DFT results

- ZrNbAlC in P63mc: PBEsol volume per atom 15.5 Å^3/atom
- ZrTe2S6 in C2/m, biaxial ε∥ = -2%, (001) plane: rVV10 wavenumber of the lowest-lying optical phonon at the Brillouin zone centre (negative if imaginary) 27.24 1/cm
- CoMgGe in P4/nmm, biaxial ε∥ = +0.75%, (001) plane: HISS (remark: without LO-TO splitting) highest Γ-point phonon frequency 312 1/cm
- sodium yttrium sulfide (NaYS2) in P-3m1: HSE06+BSE Eb^exc of the direct-exciton ground state 0.625 eV, lowest bright exciton energy 3.403 eV, n_BSE(589 nm) 2.504
- NbTiLa2Ge2 in P-4m2: HSE06 volume per atom 24.0 Å^3/atom
- AlAu2Ag in Cm: r2SCAN+SOC average DOS within approximately ±0.2 eV of the Fermi level 0.222 states/eV per atom, mean magnitude of the group velocity on the Fermi surface 9.743 10⁵ m/s
- Sn3AlLu2O6 in C2/m: MS-PBEl (remark: doubtful: it includes the strain energy of another functional's geometry) E_f -2.22 eV per atom
- SnRu2Zr in Fm-3m, biaxial ε∥ = +0.5%, (001) plane: HISS volume per atom 16.4 Å^3/atom
- BiLi2AsO6 in C2: SevenNet-0 (machine-learned potential) E_f -1.40 eV per atom
- Zn2Hg2CdSe5 in I-4m2: r2SCAN calculated E_gap 0.44 eV
- NiV in P2_1/m, ε_[010] = +0.8%, uniaxial: r2SCAN longest center-to-vertex distance in the V coordination polyhedron 2.760 Å, average lateral strain -0.202 %
- LaP2O4I in P4/mmm: r2SCAN+D3(BJ)-ATM average DOS within approximately ±0.2 eV of the Fermi level 0.245 states/eV per atom
- ZrSnO4 in I-4m2: r2SCAN volume per atom 14.1 Å^3/atom
- ZnPdYLa in Amm2: r2SCAN+SOC average DOS within approximately ±0.2 eV of the Fermi level 0.949 states/eV per atom, mean magnitude of the group velocity on the Fermi surface 2.928 10⁵ m/s
- AuTaZr in P4/nmm: r2SCAN volume per atom 19.2 Å^3/atom
- LuAcS3 in Cmcm: HISS calculated minimum vertical band gap 2.660 eV, reciprocal of the direction-averaged inverse hole effective mass 0.505 m_0, polycrystalline shear modulus in the Voigt-Reuss-Hill approximation 41.02 GPa, Young's modulus (Voigt–Reuss–Hill average) 104.9 GPa, Hill-averaged Poisson ratio 0.278, longitudinal sound speed in the polycrystalline material 4.465 km s⁻¹
- SnGaMg4 in P4/mmm: rVV10 average DOS within approximately ±0.2 eV of the Fermi level 0.367 states/eV per atom
- Ni2MnO6 in P-31m: rVV10 magnetization M 0.33 μB/atom
- HfGa2 in Cmcm: HSE06 E_f -0.42 eV per atom
- chalcopyrite copper gallium telluride in I-42d, ε_[110] = -1.5%, uniaxial: MACE-MPA-0+D3(BJ) (machine-learned potential) volume per atom 27.0 Å^3/atom
- L12 Ni3Co in Pm-3m: r2SCAN spin polarization ratio near the Fermi energy -76.33 %, max. atomic spin moment ms 1.947 μ_B [expt.: Ni3Co (Fm-3m): ordered moment = 1.9 μB (for Co, neutron diffraction)]
- cubic perovskite HgCsF3, biaxial ε∥ = -2.4%, (111) plane: r2SCAN cell parameter a 4.574 Å, mass per unit volume 6.789 g/cm3, nearest-neighbor distance averaged over all atoms 2.464 Å, shortest Cs–neighbor distance in the first coordination shell 3.173 Å, longest center-to-vertex distance in the Cs coordination polyhedron 3.295 Å, εzz (z normal to the (111) plane) 3.205 % [expt.: unstrained HgCsF3 (cubic perovskite, Pm-3m): a = 4.57 Å]
- magnesium cyanamide (MgCN2) in R-3m, ε_[11-20] = -1%, uniaxial: r2SCAN (remark: doubtful) κph ∥ c at 300 K 31.23 W/(m K)
- HfCrAs2 in P-3m1: PBEsol average DOS within approximately ±0.4 eV of the Fermi level 0.479 states/eV per atom, max. atomic spin moment ms 2.568 μ_B